Computed values

Task: estimate the HSE06 result for 1T-platinum(IV) selenide [P-3m1] (at the lattice parameters of CrSe2).
Answer: computed band gap 0.70 eV
In experiments on PtSe2 (1T, P-3m1), the band gap is 0.62 eV (film, bilayer, scanning tunneling spectroscopy).

Task: estimate the OFR2 result for ZrTi2PtO [I4/mcm].
Answer: density of states within about 0.2 eV of the Fermi level 0.757 states/eV per atom

Q: What does SG4 give for Ti3Pt2Ga [P4/mmm]?
A: The density of states within about 0.2 eV of the Fermi level is 0.968 states/eV per atom.

Task: estimate the PBEsol result for ordered AlP0.8Sb0.2 [R3m] (biaxially strained by +1% in the (0001) plane) (remark: without LO-TO splitting).
Answer: highest zone-center phonon frequency 441 cm⁻¹

Task: estimate the LDA result for AuZnGe [F-43m].
Answer: computed band gap 0.00 eV

Task: estimate the r2SCAN result for Ba2BeN2 [I4/mmm] (uniaxial strain ∥ [100]: +1.5%, transverse dimensions constant).
Answer: energy relative to the unstrained cell 1.450 meV/atom and uniaxial stress, positive in tension 1.498 GPa

Task: estimate the PET-MAD-S 1.6 (machine-learned potential) result for Ga3AlAs2Sb2 [P3m1].
Answer: shear modulus (Hill average) 35.15 GPa, Young's modulus (Hill average) 87.79 GPa, elastic constant C11 107.9 GPa, elastic constant C12 38.73 GPa, elastic constant C13 25.37 GPa and elastic constant C33 129.9 GPa

Q: What does PET-OMAD-S (machine-learned potential) give for Zn2Ge2P3Bi [C2]?
A: The volume is 22.0 Å³ per atom.

Task: estimate the PET-OMat-S (machine-learned potential) result for Ga7P3As2Sb2 [R3m].
Answer: lowest optical phonon at the zone centre (negative if imaginary) 31.48 cm⁻¹

Task: estimate the PET-OMat-S (machine-learned potential) result for CaLuRh2 [P4/mmm].
Answer: formation energy -0.68 eV per atom

Q: What does rVV10 give for In3GaSe2S2 [Cm] (under 6 GPa pressure)?
A: The lowest optical phonon at the zone centre (negative if imaginary) is 42.51 cm⁻¹.

Q: What does vdW-DF3-opt1 give for NaLiAg2HfS4 [P-42m]?
A: The bulk modulus is 32 GPa.

Task: estimate the LDA result for PdSe2F [C2221] (+3% uniaxial strain along [100], other dimensions held).
Answer: density of states within about 0.2 eV of the Fermi level 0.528 states/eV per atom

Q: What does LDA give for Hg3SSe2 [I-4m2]?
A: The formation energy is -0.22 eV per atom.

Task: estimate the r²SCAN+SOC result for LuTi2Al4 [I4/mmm].
Answer: volume 17.8 Å³ per atom

Task: estimate the PBEsol result for In3Al4P4As3 [R3m].
Answer: volume 23.5 Å³ per atom